Calculated properties

corundum-type vanadium trioxide; r²SCAN; net spin moment: 0.00 μB per atom
FePtPdNi (Pmmm), +1.5% biaxial strain in the (010) plane; LAK; net spin moment: 1.27 μB per atom
YReFe₂Si₂ (Cmmm); WC; net spin moment: 0.56 μB per atom
double perovskite strontium copper tellurate; LAK; net spin moment: 0.10 μB per atom